Computed values

harmonic transition-state theory on rev-vdW-DF2 predicts that loss of a C atom from CC(C)O* to the Ru(10-15) surface, leaving CCO* + C* (remark: this method missed its lab check on barriers) has a log10(k_f/s⁻¹) at 200 °C of 5.2, a log10(k_f/s⁻¹) at 300 °C of 6.7, a log10(k_f/s⁻¹) at 400 °C of 7.7 and a log10 of the reverse rate coefficient in s⁻¹ per surface site at 300 °C, for unit coverages of the reacting species of 0.1.
harmonic transition-state theory on rev-vdW-DF2 gives the reaction cyclo[C(CH2CH3)(Si)CHCHCHCH]* → (EtCp)* + Si* on Ru/Si-terminated CsCl-type RuSi(110) (remark: this method missed its lab check on barriers) a log10(k_f/s⁻¹) at 200 °C of 7.3, a log10(k_f/s⁻¹) at 300 °C of 8.5, a log10(k_f/s⁻¹) at 400 °C of 9.3 and a log10 of the reverse rate coefficient in s⁻¹ per surface site at 300 °C, for unit coverages of the reacting species of 9.0.
harmonic transition-state theory on RPBE//rev-vdW-DF2 gives *CH3CH2CH2C → *CH3CH2CHC + *H on t-WSi2(112) (tetragonal phase, Si-terminated) a log10(k_f/s⁻¹) at 200 °C of 2.6, a log10(k_f/s⁻¹) at 300 °C of 4.5, a log10(k_f/s⁻¹) at 400 °C of 5.8 and a log10 of the reverse rate coefficient in s⁻¹ per surface site at 300 °C, for unit coverages of the reacting species of 5.9.
harmonic transition-state theory on r2SCAN+rVV10//rev-vdW-DF2 gives CH2NH2(ads) → CHNH2(ads) + H(ads) on TiN(100) with mixed N/Ti termination (remark: the same calculation in rev-vdW-DF2 missed its lab check on barriers) a log10(k_f/s⁻¹) at 200 °C of -4.1, a log10(k_f/s⁻¹) at 300 °C of -1.1, a log10(k_f/s⁻¹) at 400 °C of 1.1 and a log10 of the reverse rate coefficient in s⁻¹ per surface site at 300 °C, for unit coverages of the reacting species of 9.6.
harmonic transition-state theory on rev-vdW-DF2 predicts that the step in which adsorbed CH3NC(CH3)NCH2 and adsorbed O react to give adsorbed CH3NC(CH3)NCH and adsorbed OH on Ir(111) (remark: this method missed its lab check on barriers) has a log₁₀(k_1/s⁻¹), forward step, per site with θ = 1 for each adsorbed reactant, T = 200 °C of -0.1, a log₁₀(k_1/s⁻¹), forward step, per site with θ = 1 for each adsorbed reactant, T = 300 °C of 2.2, a log₁₀(k_1/s⁻¹), forward step, per site with θ = 1 for each adsorbed reactant, T = 400 °C of 3.8 and a log10 of the reverse rate coefficient in s⁻¹ per surface site at 300 °C, for unit coverages of the reacting species of 5.0.
harmonic transition-state theory on r2SCAN+rVV10//rev-vdW-DF2 gives the decomposition of surface-bound SiICH3 to surface-bound CH3 and SiI on silicon-terminated tetragonal MoSi2(112) (remark: the same calculation in rev-vdW-DF2 missed its lab check on barriers; the surface itself rearranges) a log10(k_f/s⁻¹) at 200 °C of -0.1, a log10(k_f/s⁻¹) at 300 °C of 2.2, a log10(k_f/s⁻¹) at 400 °C of 3.8 and a log10 of the reverse rate coefficient in s⁻¹ per surface site at 300 °C, for unit coverages of the reacting species of 0.1.
harmonic transition-state theory on optB88-vdW//rev-vdW-DF2 predicts that breakdown of CH2C(O)CHC(O)O already adsorbed on copper (111) into CH2C(CH)O* and CO2* (remark: the same calculation in rev-vdW-DF2 missed its lab check on barriers) has a log10(k_f/s⁻¹) at 200 °C of 3.4, a log10(k_f/s⁻¹) at 300 °C of 5.3, a log10(k_f/s⁻¹) at 400 °C of 6.7 and a log10 of the reverse rate coefficient in s⁻¹ per surface site at 300 °C, for unit coverages of the reacting species of 8.2.
harmonic transition-state theory on optB88-vdW//rev-vdW-DF2 gives *CH2N → *CH2 + *N on NbSi2(10-12) (Si-terminated) (remark: the same calculation in rev-vdW-DF2 missed its lab check on barriers; the surface itself rearranges) a log10(k_f/s⁻¹) at 200 °C of 4.0, a log10(k_f/s⁻¹) at 300 °C of 5.6, a log10(k_f/s⁻¹) at 400 °C of 6.7 and a log10 of the reverse rate coefficient in s⁻¹ per surface site at 300 °C, for unit coverages of the reacting species of 0.6.
harmonic transition-state theory on RPBE//rev-vdW-DF2 predicts that the loss of F from Al(CH3CH(CH2)CH3)F* forming Al(CH3CH(CH2)CH3)* and F* over Al3Ti(110) (Al-terminated) has a log10(k_f/s⁻¹) at 200 °C of 7.4, a log10(k_f/s⁻¹) at 300 °C of 8.4, a log10(k_f/s⁻¹) at 400 °C of 9.1 and a log10 of the reverse rate coefficient in s⁻¹ per surface site at 300 °C, for unit coverages of the reacting species of 11.5.
harmonic transition-state theory on r2SCAN+rVV10//rev-vdW-DF2 gives SiCl2F(ads) → SiClF(ads) + Cl(ads) on CoSi(100) with mixed Co/Si termination (remark: the same calculation in rev-vdW-DF2 missed its lab check on barriers; the slab's lower magnetic state isn't used) a log10(k_f/s⁻¹) at 200 °C of 11.6, a log10(k_f/s⁻¹) at 300 °C of 11.8, a log10(k_f/s⁻¹) at 400 °C of 12.0 and a log10 of the reverse rate coefficient in s⁻¹ per surface site at 300 °C, for unit coverages of the reacting species of 12.1.
harmonic transition-state theory on RPBE//rev-vdW-DF2 gives the surface reaction HCl(ads) → Cl(ads) + H(ads) on Si-terminated TaSi2(10-12) a log10(k_f/s⁻¹) at 200 °C of 10.2, a log10(k_f/s⁻¹) at 300 °C of 10.4, a log10(k_f/s⁻¹) at 400 °C of 10.6, a log10 of the reverse rate coefficient in s⁻¹ per surface site at 300 °C, for unit coverages of the reacting species of 2.2 and a log10 of the reaction probability per incident gas molecule at 300 °C of -3.9.
harmonic transition-state theory on rev-vdW-DF2 gives the decomposition NiCl2* → NiCl* + Cl* over Ni-terminated δ-Ni2Si(100), indexed with b < a < c (remark: this method missed its lab check on barriers) a log10(k_f/s⁻¹) at 200 °C of 10.5, a log10(k_f/s⁻¹) at 300 °C of 10.9, a log10(k_f/s⁻¹) at 400 °C of 11.1, a log10 of the reverse rate coefficient in s⁻¹ per surface site at 300 °C, for unit coverages of the reacting species of 9.4 and a log10 of the reaction probability per incident gas molecule at 300 °C of 0.0.
harmonic transition-state theory on rev-vdW-DF2 gives the reaction AlH3(N(CH3)3)* → AlH3* + N(CH3)3* on Al-terminated γ-TiAl(110) (remark: this method missed its lab check on barriers) a log10(k_f/s⁻¹) at 200 °C of 2.7, a log10(k_f/s⁻¹) at 300 °C of 4.5, a log10(k_f/s⁻¹) at 400 °C of 5.8, a log10 of the reverse rate coefficient in s⁻¹ per surface site at 300 °C, for unit coverages of the reacting species of 5.6 and a log10 of the reaction probability per incident gas molecule at 300 °C of 0.0.
harmonic transition-state theory on optB88-vdW//rev-vdW-DF2 predicts that the reaction RhO(EtCp)* → RhO* + (EtCp)* on Rh(211) (remark: the same calculation in rev-vdW-DF2 missed its lab check on barriers; a bond is so stretched that an adsorbate may be little more than its pieces; the saddle has no imaginary mode on a rigid slab; the barrier may be far too high, as the path may not begin at the reactant's lowest pose) has a log10(k_f/s⁻¹) at 200 °C of 9.4, a log10(k_f/s⁻¹) at 300 °C of 10.0 and a log10(k_f/s⁻¹) at 400 °C of 10.4.
harmonic transition-state theory on optB88-vdW//rev-vdW-DF2 predicts that the reaction TaCp(CO)3* → Ta(CO)3* + (Cp)* on Al-terminated Al3Ta(110) (remark: the same calculation in rev-vdW-DF2 missed its lab check on barriers; the path may rise further; only an estimate, as no saddle converged) has a log10(k_f/s⁻¹) at 200 °C of -3.4, a log10(k_f/s⁻¹) at 300 °C of -0.5, a log10(k_f/s⁻¹) at 400 °C of 1.6 and a log10 of the reverse rate coefficient in s⁻¹ per surface site at 300 °C, for unit coverages of the reacting species of -0.9.
harmonic transition-state theory on rev-vdW-DF2 predicts that the reaction HCOO* → HCO* + O* on Mo(111) (remark: this method missed its lab check on barriers) has a log10(k_f/s⁻¹) at 200 °C of 5.9, a log10(k_f/s⁻¹) at 300 °C of 7.1, a log10(k_f/s⁻¹) at 400 °C of 7.9 and a log10 of the reverse rate coefficient in s⁻¹ per surface site at 300 °C, for unit coverages of the reacting species of 3.3.